Task: estimate the HSE06 result for Cd3BeSe2Te2 (C2) (remark: doubtful: it includes the strain energy of another functional's geometry).
Answer: mixing enthalpy with respect to I-42d Be2SeTe and I-42d Cd2SeTe 22.20 meV atom⁻¹